Simulation summary

21R-carborundum [R3m] | DFT (r2SCAN) (remark: signs depend on the cell's orientation) | bare electronic contribution to r33: -0.96 pm/V | bare electronic contribution to r13: 0.53 pm/V | bare electronic contribution to r51: 0.52 pm/V | bare electronic contribution to r22: -0.11 pm/V
lithium bisulfate (LiHSO₄) [P2₁/c], holes | r2SCAN + SOC (remark: The holes are so heavy that they may hop rather than move in bands, which the calculation assumes) | absolute Seebeck coefficient S(T = 600 K) at doping level N = 1e+18 cm⁻³: 864 μV/K | absolute Seebeck coefficient S(T = 600 K) at doping level N = 1e+19 cm⁻³: 665 μV/K | absolute Seebeck coefficient S(T = 600 K) at doping level N = 1e+20 cm⁻³: 467 μV/K | absolute Seebeck coefficient S(T = 600 K) at doping level N = 1e+21 cm⁻³: 268 μV/K